Compound, Case, Functional, Remark, Result
"MoF6* → MoF5* + F* on H-precovered, Si-terminated tetragonal MoSi2(112) (7.3 H/nm²)", A = 1.24 nm², RPBE//rev-vdW-DF2, "the surface itself rearranges; the layer rearranges into a higher form than its reference, and a lower one may exist; the saddle is mainly another motion than the bond's breaking", transition-state energy referenced to the vapor-phase reactant -0.84 eV
the reaction Ti(N(CH3)2)3(Cp)* → Ti(N(CH3)2)3* + (Cp)* on Si-terminated TiSi(210) (axes b < c < a), -, RPBE//rev-vdW-DF2, -, transition-state energy referenced to the vapor-phase reactant 1.71 eV
the reaction HI* → H* + I* on Ru(0001) precovered with 5.9 I per nm², 1.02 nm² cell, RPBE//rev-vdW-DF2, any barrier to entering the layer is left out; the saddle is mainly another motion than the bond's breaking, transition-state energy referenced to the vapor-phase reactant 0.38 eV
the reaction SiCl3N(C(CH3)(NCH(CH3)2))(CH(CH3)2)* → iPr-amd* + SiCl3* on Ni/Si-terminated NiSi(111), "iPr-amd: N,N'-diisopropylacetamidinate", r²SCAN+rVV10//rev-vdW-DF2, "the same calculation in rev-vdW-DF2 missed its lab check; only an estimate, as no saddle converged", transition-state energy referenced to the vapor-phase reactant -0.01 eV
"loss of one H atom from adsorbed HCOOH to the Mo(110) surface, leaving COOH* and H*, at a fluorine precoverage of 7.1 atoms per nm²", A = 1.12 nm², r²SCAN+rVV10//rev-vdW-DF2, "the same calculation in rev-vdW-DF2 missed its lab check on clean surfaces' barriers; the barrier may be too high, as the path starts above the reactants' lowest state; the layer rearranges into a higher form than its reference, and a lower one may exist; any barrier to entering the layer is left out", transition-state energy referenced to the vapor-phase reactant -1.39 eV
reaction Zn(C2H5)(acac)* → Zn(acac)* + C2H5* on Cu(111), acac: acetylacetonate, RPBE//rev-vdW-DF2, the top lies below the separated reactants or products, transition-state energy referenced to the vapor-phase reactant 0.53 eV
surface reaction SiH2Cl2_ads → SiH2Cl_ads + Cl_ads on single-crystal Rh(111), -, rev-vdW-DF2, "this method missed its lab check; it probably has a faster way to split; only an estimate, as no saddle converged; a reactant or product has no intact minimum", transition-state energy referenced to the vapor-phase reactant -0.42 eV
reaction Al(CH3)3* → Al(CH3)2* + CH3* on Al/Ni-terminated NiAl(110) precovered with 4.3 CO per nm², A = 0.94 nm², RPBE//rev-vdW-DF2, -, "transition-state energy referenced to the vapor-phase reactant 0.60 eV; transition-state energy relative to that on the clean surface, both referenced to the gas phase 0.36 eV"
cleavage of a bond to Cl in SiCl3N(C(CH3)(NCH3))(CH3)* forming SiCl2N(C(CH3)(NCH3))(CH3)* and Cl* on δ-Ni2Si(100) with Ni termination (lattice constants b < a < c), -, rev-vdW-DF2, this method missed its lab check; DFT didn't follow the whole path, transition-state energy referenced to the vapor-phase reactant -1.13 eV
the reaction O2* → 2 O* on Ir(111) precovered with 1.9 (EtCp) per nm², 1.61 nm² cell, rev-vdW-DF2, this method missed its lab check on clean surfaces' barriers; any barrier to entering the layer is left out, transition-state energy referenced to the vapor-phase reactant -1.59 eV
reaction Cu(acac)2* → Cu(CH3C(O)CHC(CH2)O)(acac)* + H* on Al-terminated θ-CuAl2(001) precovered with 2.7 CH3CH(CH2)CH3 per nm², "1.83 nm² cell, acac: acetylacetonate", optB88-vdW//rev-vdW-DF2, the same calculation in rev-vdW-DF2 missed its lab check on clean surfaces' barriers; the surface itself rearranges; the search may have missed a lower arrangement of the layer, transition-state energy referenced to the vapor-phase reactant -3.41 eV
the reaction Al(CH3)2Cl* → Al(CH3)2* + Cl* on Al-terminated γ-TiAl(110) precovered with 8.8 Cl per nm², 1.37 nm² cell, r²SCAN+rVV10//rev-vdW-DF2, "the same calculation in rev-vdW-DF2 missed its lab check on clean surfaces' barriers; the barrier may be far too high, as the path may not begin at the reactant's lowest pose; the surface itself rearranges; counts from the reactant's rearranged layer; the search may have missed a lower arrangement of the layer; may include a further rebuilding of the surface; the layer is metastable; getting through the layer probably has a higher barrier; the slab's lower magnetic state isn't used", transition-state energy referenced to the vapor-phase reactant 0.59 eV